DFT results

Within EAM (force field), Ni2AgPt4 [Imm2] is found to have a bulk modulus K of 220 GPa.